According to r2SCAN, LaPdCu2Ga2 (Cmmm, orthorhombic) has a distance between the nearest copper and gallium atoms of 2.48 Å, a distance between the nearest palladium and gallium atoms of 2.67 Å and a distance between the nearest lanthanum and gallium atoms of 3.18 Å. At the r2SCAN level, Sr2TiPd3Sb4 (P-4m2, tetragonal) (remark: metallic, and in good metals electrons carry most of the heat) shows a bulk modulus divided by modulus of rigidity of 2.94, a longitudinal wave speed c_L of 4.02 km/s, a speed of sound (transverse waves) of 1.94 km/s, a mean acoustic wave velocity of 2.18 km/s, a Debye temperature θ_D of 226 K and a minimum lattice thermal conductivity of 0.53 W m⁻¹ K⁻¹. At the r2SCAN level, Ti3PN (Cmcm, orthorhombic) shows a V/N of 12.6 Å³/atom. According to r2SCAN+U, FeRh2O6 (P-31m) has a worst-axis resistivity scaling figure of merit ρ_0 × λ of 34.2 ×10⁻¹⁶ Ω m² and a degree of transport spin polarisation of 100 %. According to r2SCAN, MgAgCd2 (Pmmn, orthorhombic) has an interband contribution to ε_2 at 0.5 eV of 57, an interband contribution to ε_2 at 0.75 eV of 20, an interband contribution to ε_2 at 1 eV of 14, an interband contribution to ε_2 at 1.25 eV of 15, an interband contribution to ε_2 at 1.5 eV of 28 and an interband contribution to ε_2 at 2 eV of 32. According to HSE06, Tl2Ba2PbCu2O8 (I4/mmm, tetragonal) has a calculated smallest direct gap of 1.43 eV and a calculated E_g (with SOC) of 1.16 eV. At the r2SCAN level, MoNi6Ga (P4/mmm) shows an average net Bader charge per Mo atom of 0.78 e, an average net Bader charge per Ni atom of -0.20 e and an average net Bader charge per Ga atom of 0.40 e. According to r2SCAN, Rh2MoO6 (P42/mnm, tetragonal) has a volume-normalised absorption cross-section of a small spherical particle in water over 400–700 nm of 18 μm²/μm³ and a volume-normalised absorption cross-section of a small spherical particle in water over 700–1350 nm of 2.6 μm²/μm³. At the r2SCAN+rVV10 shifted to the HSE06 gap level, C13H10N4O (P-1, triclinic) shows an E_onset (direct absorption, α = 1/μm) of 4.20 eV, a calculated excess of the optical onset over the energy gap of 0.16 eV, an E_onset (direct absorption, α = 10/μm) of 4.38 eV, a direct absorption coefficient at 589 nm of 0.00 per μm and a η_max of an ideal 0.5 μm thick solar cell (direct transitions only) of 0.0 %. At the r2SCAN+rVV10 shifted to the HSE06 gap level, KTlMgBr4 (P21/m, monoclinic) shows a n(0) of 1.82, an ε_inf of 3.33, a real refractive index (589 nm) of 1.87, an optical birefringence (λ → ∞) of 0.034, an optical birefringence at 589 nm of 0.037 and an Abbe coefficient of 26. According to r2SCAN, EuAl2As2O7 (R32) has an average volume of europium atoms by Bader partitioning of 19.9 Å3, an average volume of aluminum atoms by Bader partitioning of 3.5 Å3, an average volume of arsenic atoms by Bader partitioning of 18.9 Å3 and an average volume of oxygen atoms by Bader partitioning of 16.9 Å3. According to r2SCAN, ordered YZnIn0.5Al0.5 (Cm, monoclinic) has an average net Bader charge per Y atom of 1.55 e, an average net Bader charge per Zn atom of -1.06 e, an average net Bader charge per In atom of -0.95 e and an average net Bader charge per Al atom of -0.03 e.